Computed values

According to PET-OMat-S (machine-learned potential), a neutral Zr-on-Au antisite in ZrAuGa2 (space group P4/mmm) (pure-element reservoirs, 32-atom supercell) has a formation energy of 0.75 eV.
According to r2SCAN, a neutral missing Ni atom in Ti2NiAl (space group I4/mmm) (pure-element reservoirs, 32-atom supercell) has a formation energy of 1.28 eV.
According to LDA, a neutral Ga vacancy (site 1 of 5) in Ga5AlP5As (space group P3m1) (48-atom cell, from the pure elements) (remark: doubtful) has a formation energy of 4.11 eV.
According to HSE06, a neutral missing O atom (site 3 of 3) in UCd2O5 (space group C2/c) (pure-element reservoirs, 32-atom supercell) (remark: doubtful: it includes the strain energy of another functional's geometry) has a formation energy of 3.29 eV.